cubic scandium aluminum nitride (Sc3AlN) (Pm-3m) by SCAN → volume 17.0 Å³ per atom
tetragonal iridium tantalum oxide (IrTaO5) (P4/nmm) by r2SCAN+rVV10 → enthalpy of formation -1.75 eV/atom
orthorhombic Cd2 Se1 Te1 (Pna21) by G0W0 with spin-orbit coupling → theoretical band gap Eg 1.58 eV
trigonal magnesium indium oxide (MgInO2) (P3) by r²SCAN → volume 12.5 Å³ per atom